Calculated properties

Lu4PAsSb2 (P2/m, monoclinic) was studied in r2SCAN, where its DOS within ~0.2 eV of EF equals 0.121 states/eV per atom.